Calculated properties

When rhombohedral InKO<sub>2</sub> (space group R-3m, #166) is calculated with QSGW, the computed min. direct gap is 5.231 eV.